First-principles data

Task: estimate the LDA on r2SCAN+rVV10 geometries result for a free-standing ZrO2 slab (parent phase: tetragonal P42/nmc, orientation: (101), cation layers: 6) (orientation given for a 3.6 × 3.6 × 5.2 Å bulk cell, uncapped, indium doping in the outermost cation plane, 2 In in place of Zr with 1 oxygen vacancy per 45 Å² cell) (remark: not checked against measurements).
Answer: In solution energy with bixbyite In2O3 as the In source and monoclinic ZrO2 as the sink 0.173 eV per In and doping-induced shift of the dopant-side vacuum level relative to the far-side vacuum level -0.08 eV